Simulation summary

| Formula | Symmetry | Method | Volume [Å³ per atom] |
|---|---|---|---|
| AgLiF4 | P2_1/c | DFT (r2SCAN) | 13 |